| Formula | Space group | Case | Method | Remark | Formation energy E_f [eV] |
|---|---|---|---|---|---|
| Cu2Hf3Zn9 | C2/m | O_i[0], 28-atom simulation cell, with respect to the elemental phases | MACE-MPA-0 (machine-learned potential) | - | -3.18 |
| Ca2GeP2 | Cmc21 | Vac_P[0] (5-fold site), 30-atom simulation cell, with respect to the elemental phases | HSE06 | doubtful: it includes the strain energy of another functional's geometry | 1.86 |
| LiBa5Nb4O15 | R-3m | neutral O vacancy (site 3 of 3), 25-atom cell, from the pure elements | r2SCAN | - | 6.54 |
| Ag6BiMg | P-6m2 | Bi_Ag[0] (site 2 of 2), 24-atom simulation cell, with respect to the elemental phases | TPSS | doubtful: it includes the strain energy of another functional's geometry | 0.38 |
| Nb5Ru | P4/mmm | neutral Nb vacancy (site 3 of 3), 24-atom cell, Nb-rich | r2SCAN | - | 3.21 |
| CuGa2Pd4Sc | P4/mmm | Vac_Cu[0], 32-atom simulation cell, with respect to the elemental phases | BEEF-vdW | doubtful: it includes the strain energy of another functional's geometry | 0.45 |
| ScRh4Ga3 | Pmmm | neutral C interstitial, 32-atom cell, from the pure elements | PBEsol | - | 3.49 |
| MgHf4N5 | I4/m | neutral H interstitial, 30-atom cell, from the pure elements | vdW-DF | doubtful: it includes the strain energy of another functional's geometry | 1.78 |